Simulation summary

compound; case; method; shortest adsorbate–surface Al–Ru distance [Å]
Al(NMe2)3 adsorbed on bare RuAl(110); associative (non-dissociative) adsorption at 1.00 nm⁻²; rev-vdW-DF2; 2.66
AlCl3 on the bare ruthenium (10-10) surface; associative (non-dissociative) adsorption at 1.09 nm⁻²; rev-vdW-DF2; 2.42